Simulation summary

mTASK predicts that monoclinic C₁₄H₄Se₁₂ (P2₁) (keeping the C₁₄H₄S₁₂ lattice) has a direction-averaged hole mass m_h (harmonic mean) of 0.954 mₑ.

HSE06 gives monoclinic TlAuCl₄ (C2/m) (remark: doubtful) a direction-averaged hole mass m_h (harmonic mean) of 1.605 mₑ.

PBEsol gives Hg2Zn5S5Se2 (R3m) (+1.6% biaxial strain in the (0001) plane, other dimensions held) a direction-averaged hole mass m_h (harmonic mean) of 0.258 mₑ, an E_strained − E_unstrained of 4.803 meV per atom and an avg. in-plane stress (+ = tension) of 2.280 GPa.

r²SCAN gives tetragonal K₂TeI₆ (I4/m) (keeping the K₂TeAt₆ lattice) a direction-averaged hole mass m_h (harmonic mean) of 0.899 mₑ.

r2SCAN+D3(BJ) predicts that triclinic C₃₈H₄₀Cl₆N₆O₂S₂ (P-1) (P = 2 GPa) (remark: doubtful: the cell isn't fully relaxed) has a direction-averaged hole mass m_h (harmonic mean) of 0.804 mₑ.

PBEsol+D3(BJ) predicts that rhombohedral SnSiO₄ (R3m) (remark: doubtful) has a direction-averaged hole mass m_h (harmonic mean) of 2.761 mₑ.

r2SCAN+D3(BJ) predicts that C6H4BCl3N2Se (C2/m) (at 1.5 GPa) (remark: doubtful) has a direction-averaged hole mass m_h (harmonic mean) of 2.015 mₑ.

AK13 gives rhombohedral InCsS₂ (R-3m) (keeping the CsScS₂ lattice) a direction-averaged hole mass m_h (harmonic mean) of 0.977 mₑ.

mBEEF gives tetragonal CdKRbO₂ (I4mm) (under biaxial strain of +1.5% in the (001) plane) (remark: doubtful) a direction-averaged hole mass m_h (harmonic mean) of 2.692 mₑ.

rVV10 predicts that monoclinic CoSCl (C2/m) has a direction-averaged hole mass m_h (harmonic mean) of 1.996 mₑ.

r2SCAN+D4 gives As2S3 (P21/m) (on the lattice of Sb2S3) a direction-averaged hole mass m_h (harmonic mean) of 0.381 mₑ and a median photon energy hν for optical transitions of 1.962 eV.

SG4 predicts that C6H7NS3 (P21/m) (remark: doubtful) has a direction-averaged hole mass m_h (harmonic mean) of 1.894 mₑ.

r²SCAN predicts that rhombohedral SnPbO₃ (R-3) (P = 10 GPa) has a direction-averaged hole mass m_h (harmonic mean) of 1.186 mₑ.

TASK predicts that tetragonal Al₂AgLiSe₄ (I-4) has a direction-averaged hole mass m_h (harmonic mean) of 1.596 mₑ.

r²SCAN predicts that tetragonal Hg₂SiS₄ (I-42m) has a direction-averaged hole mass m_h (harmonic mean) of 0.738 mₑ, a Voigt–Reuss–Hill shear modulus of 14.09 GPa, a modulus of elasticity (Hill average) of 37.48 GPa, a stiffness matrix element C11 of 46.24 GPa and a stiffness matrix element C12 of 26.69 GPa.

PBEsol gives 6H-SiC (P63mc) (+1.8% shear strain between [11-20] and [1-100]) a direction-averaged hole mass m_h (harmonic mean) of 0.694 mₑ, an E_strained − E_unstrained of 1.988 meV per atom and a shear stress σ_s of 3.385 GPa. When unstrained SiC (6H, P63mc) is measured, the hole mass is 1 m_e.